First-principles data

According to Meep, on r2SCAN with the gap of HSE06, hexagonal perovskite Ba5Ta4O15 has a wire-grid extinction ratio at 193 nm of 22.3 dB and a wire-grid transmittance at 193 nm of 25 %.
At the Meep, on r2SCAN with the gap of HSE06 level, Mg2TeBr2 (R3m) shows a wire-grid extinction ratio at 193 nm of 35.3 dB and a wire-grid transmittance at 193 nm of 22 %.